{"formula": "a-Al₂SiO₅", "case": "reaction Si-O + HF → Si-F + H-O of one molecule with one Si-O bond, one reaction site chosen for a low transition state: 1.72 Å bond, attacked Si 5-fold coordinated by O, leaving O linked to 1 Si and 2 Al, making angles of 98° and 132° with the bond", "xc": "r2SCAN on r2SCAN+rVV10 geometries", "remark": "the same calculation in r2SCAN+rVV10 missed its lab check on reaction energies; a learned potential made the glass; the search is unsure in glasses with a metal; the molecule splits at another bond first", "ΔEr with respect to the isolated gas molecule and the empty glass host (exothermic if < 0) [eV]": -0.42}
{"formula": "reaction MoO(acac)2(OH)* → MoO(acac)2* + OH* on Mo(110)", "case": "acac: acetylacetonate", "xc": "RPBE//rev-vdW-DF2", "remark": "this method puts whole depositions too far uphill", "reaction energy with each species adsorbed separately [eV]": -0.69}
{"formula": "H-elimination step cyclo[CH₂CH₂CH₂CH₂CHCH]* → cyclo[CH₂CH₂CH₂CHCHCH]* + H* on an Co(0001) slab", "xc": "r2SCAN+rVV10//rev-vdW-DF2", "remark": "not checked against measurements", "reaction energy with each species adsorbed separately [eV]": -0.16}
{"formula": "model native oxide of Mo: a-MoO₃, 4.1 OH nm⁻²", "case": "reaction O-H* + Hf(NMe2)4 → O-Hf(NMe2)3* + HNMe2 (Hf(NMe2)4 = tetrakis(dimethylamido)hafnium), cell footprint 1.46 nm²", "xc": "rev-vdW-DF2//r2SCAN+rVV10", "remark": "not checked against measurements; its electronic state is in doubt; one patch of a glass that a learned potential made", "energy of the separated products relative to the separated reactants [eV]": -1.59}
{"formula": "a-Si₃N₄ with 4.3 NH₂/nm² and 4.3 NH/nm²", "case": "reaction [C4H7O2]* + Hf(NMe2)4 → NMe2* + [C4H7O2]Hf(NMe2)3 (Hf(NMe2)4 = tetrakis(dimethylamido)hafnium) at a full inhibitor layer of butanoic acid (bound by nPrCOOH + NH2* → C4H7O2* + NH3; 4.3 per nm²), less one molecule per cell,, cell footprint 1.16 nm²", "xc": "r2SCAN+rVV10", "remark": "not checked against measurements; its edge-sharing tetrahedra may be unusually reactive; one patch of a glass that a learned potential made; the slab has a lower form", "ΔEr for forming the adsorbed products from the non-interacting reactants [eV]": -1.34, "energy of the separated products relative to the separated reactants [eV]": -0.40}
{"formula": "Rh(C₂H₄)* ⟶ Rh* + C₂H₄* dissociation on the mixed Al/Rh-terminated (110) facet of RhAl", "xc": "optB88-vdW//rev-vdW-DF2", "remark": "this method puts whole depositions too far uphill", "reaction energy with each species adsorbed separately [eV]": 0.32}
{"formula": "4H-SiC(11-20), otherwise H-terminated", "case": "reaction SiCl2(g) → SiCl2* (addition to dangling bonds; the Si atom bridges the two sites) at two bonded surface atoms (bare Si and bare C), cell cross-section 1.07 nm² parallel to the surface", "xc": "ωB97M-V//r2SCAN+rVV10", "remark": "not checked against measurements", "reaction energy ΔE, separated reactants → product [eV]": -2.02}
{"formula": "CH₃C(CH₃)CH₃(ads) → CH₃C(CH₂)CH₃(ads) + H(ads) on Al-terminated RuAl(100)", "xc": "RPBE//rev-vdW-DF2", "remark": "not checked against measurements", "reaction energy with each species adsorbed separately [eV]": 0.42}